Calculated properties

- O interstitial in a TiN(001)/monoclinic HfO$_2$(010)/TiN(001) stack containing 7.5 additional O per nm², 9.4×10¹³ defects/cm² in monoclinic HfO$_2$, 9.9 Å from the electrode's outermost atomic layer at interface 2: HSE06 (remark: one site in one model; a lone defect's would differ; far spins add noise; only one void was searched; not checked against measurements) E$_{form}$ (E$_F$ = electrode Fermi level, μ referenced to molecular O$_2$) -0.03 eV
- N on O's site in a stack of monoclinic HfO2(001) between Ti3AlC(001) electrodes, 1.7 Å from the electrode's outer plane at interface 1, at a site bonded to 2 Hf + 1 Ti, 7.5×10¹³ per cm²: PBEsol (remark: one site in one model; the defect moves or rebonds away from this site; not checked against measurements) E$_{form}$ (E$_F$ = electrode Fermi level, μ referenced to molecular N$_2$ and O$_2$) 2.43 eV
- N site occupied by O in a stack of amorphous ZrO$_2$ between two TiN(001) contacts, in the electrode, 4.2 Å from interface 1, coordinated by 6 Ti, 8.6×10¹³ cm⁻²: r²SCAN (remark: one site in one model; not checked against measurements) E$_{form}$ (E$_F$ = electrode Fermi level, μ referenced to molecular O$_2$ and N$_2$) -1.78 eV
- interstitial O in a stack of monoclinic HfO2(010) between W(110) electrodes with 5.6 more O per nm², 1.5 Å from the terminating plane of the electrode at interface 1, density per area 9.4×10¹³ cm⁻²: LAK (remark: one site in one model; not checked against measurements) E$_{form}$ (E$_F$ = electrode Fermi level, μ referenced to molecular O$_2$) -3.91 eV
- H on O's site in a stack of orthorhombic Hf0.5Zr0.5O2 between W(001) electrodes with 6.0 more O per nm², N = 7.5×10¹³ cm⁻², 1.2 Å from the electrode's outermost plane at interface 1, site with 1 W and 2 Zr bonds: r²SCAN (remark: one site in one model; the defect moves or rebonds away from this site; includes another atom's leaving its site; includes a wider rearrangement of the stack; not checked against measurements) E$_{form}$ (E$_F$ = electrode Fermi level, μ referenced to molecular H$_2$ and O$_2$) 3.54 eV
- La on Hf's site in a stack of orthorhombic Hf0.5Zr0.5O2 between TiN(111) electrodes, 7.7 Å from the electrode's outer plane at interface 2, in the orthorhombic Hf0.5Zr0.5O2, at a site bonded to 7 O, 6.3×10¹³ per cm²: r²SCAN (remark: one site in one model; not checked against measurements) defect formation energy at the Fermi energy of the electrode relative to double-hcp lanthanum and hcp hafnium 0.11 eV
- interstitial O in a stack of amorphous Al2O3 between TaN(001) electrodes, 1.8 Å from the electrode's outer plane at interface 2, 8.0×10¹³ per cm²: LAK (remark: one site in one model; not checked against measurements) E$_{form}$ (E$_F$ = electrode Fermi level, μ referenced to molecular O$_2$) -5.51 eV
- interstitial O in a stack of monoclinic HfO2(010) between Mo(110) electrodes with 5.6 more O per nm², 1.5 Å from the electrode's outer plane at interface 2, 9.4×10¹³ per cm²: HSE06 (remark: one site in one model; not checked against measurements) E$_{form}$ (E$_F$ = electrode Fermi level, μ referenced to molecular O$_2$) -3.76 eV